Simulation summary

La<sub>2</sub>O<sub>3</sub> (lanthanum oxide) [#164], Pt hopping between interstitial positions, hexagonal, doubly positive by r²SCAN => migration barrier within the (0 0 1) plane 1.84 eV, upper bound on the 3D migration barrier 3.23 eV
ZnS (zinc sulfide) [#216], Ta hopping between interstitial positions, zinc-blende, net charge +4, unpaired electrons: 1 by HSE (remark: In r2SCAN a form with the displaced host atom further from the guest, or the host further rearranged, lies up to 0.2 eV below the lowest compact form) => energy barrier for three-dimensional migration 1.05 eV
omega-tungsten diboride, B hopping between interstitial positions, path: the easiest by r²SCAN on a learned potential's paths => migration energy 1.37 eV
TiO<sub>2</sub> (titanium dioxide) [#141], Ni hopping between interstitial positions, anatase, doubly positive, unpaired electrons: 2 by HSE => energy barrier for three-dimensional migration 0.67 eV
ordered Mg<sub>0.5</sub>Cd<sub>0.5</sub>Te [#160], vacancy-mediated Mg self-diffusion, ion charge: 2, path: the easiest by r²SCAN+rVV10 on a learned potential's paths => migration energy 0.80 eV
SiC (silicon carbide), Au hopping between interstitial positions, 3C, singly positive by r²SCAN (remark: this method missed its lab check) => migration barrier in all three dimensions 1.77 eV
Si<sub>3</sub>N<sub>4</sub> (silicon nitride) [#176], migration of the S<sub>N</sub>–V<sub>N</sub> pair, β-phase, doubly positive by r²SCAN => energy barrier for three-dimensional migration 5.18 eV, highest TS energy among impurity hops 5.18 eV
Ga<sub>2</sub>O<sub>3</sub> (gallium oxide), migration of the Al<sub>Ga</sub>–V<sub>Ga</sub> pair, β-phase, triply negative by HSE (remark: r2SCAN's barrier changed by -0.31 eV from the smaller supercell to the larger, so it may not be converged in the cell's size; r2SCAN's value in the smaller cell, where this and the later corrections are taken, differs from the larger cell's by 0.31 eV; this method missed its lab check) => migration energy along the [0 1 0] direction 2.27 eV
AlAs (aluminum arsenide), In hopping between interstitial positions, zinc-blende, singly positive by RPA+ on HSE06's orbitals (remark: The program warned of gap_may_close) => migration barrier in all three dimensions 0.66 eV
Si (silicon), S hopping between interstitial positions, diamond-cubic, net charge 0 by r²SCAN => migration barrier in all three dimensions 1.48 eV
AlN (aluminum nitride), Ni hopping between interstitial positions, wurtzite, doubly positive, unpaired electrons: 2 by HSE (remark: this method missed its lab check) => migration energy within the (0 0 1) plane 1.90 eV
Al<sub>2</sub>O<sub>3</sub> (alumina) [#167], migration of the Hf<sub>Al</sub>–V<sub>Al</sub> pair, corundum, doubly negative by HSE => migration barrier within the (0 0 1) plane 2.50 eV, highest TS energy among impurity hops 2.33 eV
In<sub>2</sub>O<sub>3</sub> (indium oxide), Cu hopping between interstitial positions, bixbyite, doubly positive, unpaired electrons: 1 by RPA+ on r²SCAN's orbitals (remark: this method missed its lab check) => migration barrier in all three dimensions 0.40 eV
InP (indium phosphide) [#216], Mn hopping between interstitial positions, zinc-blende, doubly positive, unpaired electrons: 5 by r²SCAN => energy barrier for three-dimensional migration 1.00 eV
WS<sub>2</sub> (tungsten disulfide), F hopping between interstitial positions, bulk 2H, singly negative by RPA+ on HSE06's orbitals (remark: r2SCAN's barrier changed by -0.12 eV from the smaller supercell to the larger, so it may not be converged in the cell's size; The program warned of gap_may_close; this method missed its lab check) => migration energy within the (0 0 1) plane 1.35 eV
GaAs (gallium arsenide), H hopping between interstitial positions, zinc-blende, singly negative by CCSD(T) embedded in RPA+ => migration barrier in all three dimensions 0.99 eV